Simulation summary

Q: What does ωB97M-V//r²SCAN+rVV10 give for the reaction O-H* + SiMe3(NMe2) + H2O → O-SiMe3* + HNMe2 + H2O (first ligand exchange) on α-cristobalite SiO₂(101) with 4.9 single Si-OH groups per nm² (in-plane supercell area 1.63 nm²) (remark: not checked against measurements)?
A: The ΔE_coads, both molecules before reaction, negative means bound is -1.60 eV, the overall reaction energy, from separated reactants to separated products is -1.01 eV, the reaction energy excluding product desorption (separated reactants to adsorbed products) is -2.02 eV and the total desorption energy of the two gaseous products is 1.01 eV.

Q: What does rev-vdW-DF2 give for C migration (outward) at NbSi₂(101̄2) (Si termination) (1.0 carbon atoms per square nanometer, reaching the best surface site from the best buried site no deeper than 2.15 Å) (remark: not checked against measurements; a host atom moved far off its site)?
A: The E_a (overall, without ZPE) is 0.60 eV, the zero-point vibrational energy (ZPVE) correction to the barrier height is -0.02 eV and the frequency factor at 300 °C is 7.6e+12 s⁻¹.

Q: What does optB88-vdW//rev-vdW-DF2 give for the reaction TiCpNCl* → TiCpCl* + N* on N/Ti-terminated TiN(100) (remark: the same calculation in rev-vdW-DF2 missed its lab check)?
A: The reaction barrier measured from the adsorbed reactant is 2.63 eV.

Q: What does scalar-relativistic MP2 give for an isolated pair of neutral Be and Kr atoms (lowest electronic state found, head-on collision, by centre-of-mass energy) (remark: not checked against measurements)?
A: The minimum interatomic separation R_min in a collision at 1000 eV is 0.334 Å and the minimum interatomic separation R_min in a collision at 3000 eV is 0.1957 Å.

Q: What does r2SCAN meta-GGA give for In-doped wurtzite AlN with In on 33.3% of cation sites ((0001) film, biaxial strain ε = +2%, one quasi-random cation arrangement in an Al₃₂In₁₆N₄₈ cell) (remark: not checked against measurements)?
A: The c-axis longitudinal speed of sound under open-circuit conditions is 8.12 km/s.

Q: What does r²SCAN-D4//ωB97X-D3(BJ) give for the reaction SiH₂I(g) + e⁻ → SiH₂⁺(g) + I(g) + 2e⁻ (remark: not checked against measurements)?
A: The thermochemical threshold at 0 K is 11.52 eV.

Task: estimate the r2SCAN meta-GGA result for a Ga atom (bonded to 4 O; to 5 O without the defect; 3.41 Å from the defect) at interstitial H (charge +1; as a hydroxyl; nearest metals In at 2.7 Å, In at 2.7 Å, In at 2.8 Å, In at 3.2 Å and Ga at 3.4 Å) in amorphous InGaZnO_x (In/Ga/Zn molar ratio 2/1/1) (remark: not checked against measurements; a learned potential made the glass; without the cell's charged background, about 0.2 eV higher per unit of positive charge; with the core hole its sign may differ).
Answer: initial-state contribution to the Ga 1s binding energy shift from the average over Ga atoms in the defect-free film 0.18 eV and initial-state Ga 1s core-level binding energy shift relative to the same atom in the defect-free structure 0.18 eV

Q: What does DD-PBE0 on HSE06 geometries give for B on Si's site next to In on Si's site in diamond cubic Si [Fd-3m] (charge -1, spin 1/2, about C3v symmetry, nucleus: Si with 1 B at 2.04 Å and 3 Si at 2.39 Å, 2.04 Å from the atom with the most spin, mean of 3 alike)?
A: The local spin population from Voronoi analysis is 0.016 electrons.

Q: What does LAK on r²SCAN geometries give for an O atom (bonded to 2 In and 2 Zn at 1.95 to 2.22 Å) in amorphous In-Zn oxide (In:Zn = 1:3) (defect-free, quenched sample 1) (remark: such values missed their lab check; a learned potential made the glass)?
A: The ¹⁷O quadrupolar coupling constant C_Q is -1.71 MHz.

Q: What does ωB97M-V//r²SCAN+rVV10 give for the etch step PF3(g) → F (on 1 Ti) + PF2 (on 1 O and 1 Ti) (PF3 breaking its P-F bond) on bare rutile TiO2(110) (1.15 nm² cell) (remark: not checked against measurements; sensitive to the slab's thickness)?
A: The ΔE_ads before reaction (negative if bound) is -0.68 eV and the energy of the product relative to the separated reactants is -1.77 eV.

Task: estimate the optB88-vdW//rev-vdW-DF2 result for the surface reaction ScI₃(ads) + AlI₂(ads) → AlI₃(ads) + ScI₂(ads) on Al/Sc-terminated Al₃Sc(111) (remark: this method puts whole depositions too far uphill).
Answer: ΔE_r (each adsorbed species calculated separately) 0.73 eV

Task: estimate the optB88-vdW//rev-vdW-DF2 result for the reaction Ru(C2H5)Cp(CO)2* + H* → Ru(C2H5)(CO)2* + CpH* on Ru(0001) (remark: the same calculation in rev-vdW-DF2 missed its lab check; only an estimate, as no saddle converged).
Answer: activation barrier with respect to the separately adsorbed reactants 1.14 eV